Calculated properties

the reaction cyclo[CH2CH2CHCHCH]* → CpH* + H* on Al-terminated γ-TiAl(110) was studied in r2SCAN+rVV10//rev-vdW-DF2 (remark: not checked against measurements; the slab's lower magnetic state isn't used), where its reaction energy with each species adsorbed separately equals 0.00 eV.